Computed values

r2SCAN gives NaGeReO6 (P312) a magnetic moment of 0.00 μB per atom.
r2SCAN gives Pd2NaH4 (I4_1/a) a magnetic moment of 0.00 μB per atom.
r2SCAN predicts that Sn4Ir3Sr (P4/mmm) has a magnetic moment of 0.00 μB per atom.
r2SCAN+U predicts that VMnK2Br6 (P2_1/c) has a magnetic moment of 0.80 μB per atom.
r2SCAN+rVV10 gives Fr4Sb2S5 (P2/c) a magnetic moment of 0.00 μB per atom.
PBE gives SnInMn (P4/nmm) a magnetic moment of 0.00 μB per atom.
r2SCAN+rVV10 predicts that AgCoP2Se6 (C2/c) has a magnetic moment of 0.00 μB per atom.
r2SCAN predicts that CsTlBr3 (Fm-3m) has a magnetic moment of 0.00 μB per atom.
PBE predicts that BaI2O6 (C2/c) has a magnetic moment of 0.00 μB per atom.
r2SCAN gives Ta4RuC3 (P-6m2) a magnetic moment of 0.00 μB per atom.
PBE predicts that InAgS2 (Cm) has a magnetic moment of 0.00 μB per atom.
r2SCAN+U gives RhNiK2O6 (C2/c) a magnetic moment of 0.00 μB per atom.
r2SCAN+rVV10 predicts that Au2PbSeS (P2_12_12_1) has a magnetic moment of 0.00 μB per atom.
r2SCAN predicts that ZnCu2O4 (P2/c) has a magnetic moment of 0.00 μB per atom.
PBE gives NaCoCrF6 (R3) a magnetic moment of 0.00 μB per atom.
r2SCAN+rVV10 predicts that Rb2CsAs (Fm-3m) has a magnetic moment of 0.00 μB per atom.